Computed values

| Compound | Case | Functional | Remark | Minimum H-bond length, surface O-H···O (H···acceptor distance) [Å] | Largest C-O bond length change upon adsorption [Å] | Largest change in carbon-carbon bond length on adsorption [Å] | Largest C-H bond length change upon adsorption [Å] |
|---|---|---|---|---|---|---|---|
| MeCHO adsorbed on amorphous SiO2 with 2.1 OSiMe3 and 2.1 OH per nm² | adsorbed as the whole molecule, 0.69 per square nanometre | r²SCAN+rVV10 | distant slab atoms move, so it may depend on the cell's size; one small patch, and a learned potential made the glass; the surface is metastable, as it has a lower form; at best metastable, as a reacted form is lower in r2SCAN+rVV10 | 1.71 | 0.012 | -0.009 | -0.009 |